- adsorbate-free Rh(111), surface Rh atom (bonded to 9 Rh, and to Al of the adsorbate; level with the adsorbate-free surface's top heavy atom) beside reacted AlHMe2 (split into C2H6Al (on Rh) and H (on Rh)), at a coverage of 1.01/nm²: r2SCAN+rVV10 (remark: other products may be lower) Rh-Rh bond length (min) 2.63 Å, d_max(Rh–Rh) 2.78 Å, substrate–adsorbate bond distance d(Rh–Al) 2.44 Å